Computed values

With r2SCAN, we obtain for pyrochlore samarium zirconate a formation energy per atom of -3.8 eV/atom. When it is measured, the formation enthalpy is -4130 kJ/mol (298 K).
Calculations on orthorhombic ThAlGe (space group Cmcm) with r2SCAN yield a formation energy per atom of -0.6 eV/atom.
Calculations on orthorhombic Sc₆Ni₂In (space group Immm) with r2SCAN yield a formation energy per atom of -0.4 eV/atom.
With r²SCAN+rVV10, we obtain for scheelite-type YAsO4 (space group I41/a) a formation energy per atom of -2.7 eV/atom.
With r2SCAN, we obtain for tetragonal Y₄Co₃Ga₁₆ (space group P4/mmm) a formation energy per atom of -0.5 eV/atom.
Calculations on monoclinic CuTa₃O₈ (space group C2/m) with r²SCAN+rVV10 yield a formation energy per atom of -2.6 eV/atom.
Calculations on AgZn2AlSe4 (space group I-42m) with HSE06 yield a formation energy per atom of -0.8 eV/atom.
With LDA, we obtain for BaYMg17 (space group R3m) a formation energy per atom of 0.0 eV/atom.
Calculations on monoclinic LiNi₃O₄ (space group C2/m) with r²SCAN+U+rVV10 yield a formation energy per atom of -1.4 eV/atom.
Calculations on monoclinic MgBe₂Se₃ (space group Cc) with r²SCAN+rVV10 yield a formation energy per atom of -1.1 eV/atom.
With PBEsol, we obtain for Fe3C-type Pt₃Si a formation energy per atom of -0.5 eV/atom. When Pt3Si (phase not stated) is measured, the formation enthalpy is -211 kJ/mol (298 K).
With r²SCAN+rVV10, we obtain for orthorhombic Er₅In₂Sb₂ (space group Cmce) a formation energy per atom of -0.9 eV/atom.
With HSEsol, we obtain for triclinic AgGa₇Al₈Sb₁₆ (space group P1) a formation energy per atom of -0.2 eV/atom.
With r2SCAN, we obtain for orthorhombic Hf₄₄PtB₉₀ (space group Cmmm) a formation energy per atom of -1.0 eV/atom.
With r²SCAN+rVV10, we obtain for tetragonal ordered ZnTe₀.₂₅Se₀.₇₅ (space group I4̄2m) a formation energy per atom of -0.7 eV/atom.
With r²SCAN+rVV10, we obtain for cubic Ba₃Hg₃Bi₄ (space group I4̄3d) a formation energy per atom of -0.7 eV/atom.
Calculations on monoclinic PuNbO₄ (space group C2/c) with r2SCAN yield a formation energy per atom of -3.3 eV/atom.
Calculations on Pt3Sn2 (space group P63/mmc) with r2SCAN yield a formation energy per atom of -0.4 eV/atom.
With r2SCAN, we obtain for Tm5Rh2In4 (space group Pbam) a formation energy per atom of -0.8 eV/atom.
Calculations on orthorhombic osmium disulfide (OsS₂) (space group Pnnm) with r2SCAN yield a formation energy per atom of -0.5 eV/atom. Measurements on OsS2 (Pa-3) find a formation enthalpy of -35 kcal/mol, or -0.506 eV/atom (298 K).
Calculations on Ti3MoC3 (space group Cmcm) with r2SCAN yield a formation energy per atom of -0.8 eV/atom.
Calculations on cubic Sc₃SnN (space group Pm3̄m) with r2SCAN yield a formation energy per atom of -1.3 eV/atom.
With r2SCAN, we obtain for AgAl5S8 (space group F-43m) a formation energy per atom of -1.1 eV/atom.
With r²SCAN+rVV10, we obtain for monoclinic K₁₆Si₈TeSe₇S₁₆ (space group Cm) a formation energy per atom of -1.2 eV/atom.